Computed values

| Formula | System | Method | Remark | log₁₀ of the uptake-rate ratio of oxidized Ru to SiO2 at 150 °C | log₁₀ of the uptake-rate ratio of oxidized Ru to SiO2 at 250 °C | log₁₀ of the uptake-rate ratio of oxidized Ru to SiO2 at 350 °C |
|---|---|---|---|---|---|---|
| disordered RuO2 on Ru(0001) with 3.8 OH nm⁻², a model of ruthenium's native oxide, versus a-SiO2 with 4.1 OH nm⁻² | initial uptake of tetrakis(ethylmethylamido)hafnium with no inhibitor, precursor at 10 Pa | transition-state theory on rev-vdW-DF2//r2SCAN+rVV10 (no better than guessing on published processes) | this method missed its lab check on sticking probabilities; first steps on ideal surfaces, not a film's selectivity; one patch of a glass that a learned potential made; the slab has a lower form; this approach missed its lab check on selectivity; uptake on SiO2 may be too high; uptake on oxidised Ru may be too high | 0.0 | 0.0 | 0.0 |